Computed values

Within r2SCAN + SOC, CrPt2Cu intermetallic (space group P4/mmm) is found to have an orbital magnetic moment of platinum with spins along c of 0.038 μ_B.
Within r2SCAN + SOC, Ca3Fe2Ge4 (space group C2/m) is found to have an orbital moment of Fe with magnetisation in the [1 0 −0.39] direction of 0.065 μ_B and an orbital moment of Fe with magnetisation in the [0.40 0 1] direction of 0.073 μ_B.
the uranium zirconium sulfide U2ZrS6 (space group C2/m) was studied in r2SCAN+rVV10, where its magnetic moment equals 0.4 μ_B/atom.
CsCrP2S7 (space group C2) was studied in r2SCAN + SOC, where its orbital moment of Cr with magnetisation in the [1 0 0.44] direction equals -0.018 μ_B and its Cr orbital moment for magnetization along the b axis equals -0.017 μ_B.
FeCuAl2 intermetallic (space group Fm-3m) was studied in r2SCAN + SOC, where its MAE/V equals 0.54 MJ/m³ and its MAE equals 0.17 meV per magnetic atom.
Within DFT-HSE06, an As-on-Al antisite in indium aluminum arsenide In3AlAs4 (space group P-43m) is found to have a zero-phonon line energy E_ZPL for capture of an electron by the defect with charge +2 of 0.56 eV, a structural relaxation energy after a defect of charge +2 captures an electron of 0.18 eV, an average phonon energy for electron capture in charge state +2 of 24 meV, a vertical emission energy for radiative electron capture by the +2 state of 0.38 eV and a photoluminescence linewidth at 300 K for recombination of a conduction-band electron with the defect in charge state +2 of 0.23 eV.
the lutetium molybdenum oxide Lu2MoO6 (space group C2/c) was studied in r2SCAN + SOC, where its intrinsic conductivity per unit relaxation time (σ/τ) along the best-conducting principal axis at T = 900 K equals 0.00011 ×10¹⁸ per Ω m s.
Hf2CrPt9 intermetallic (space group P4/mmm) was studied in DFT-r2SCAN, where its V_zz(Hf) equals -1.36 ×10²¹ V/m², its Hf quadrupolar coupling magnitude equals 111 MHz and its highest-frequency Hf NQR line equals 23.8 MHz.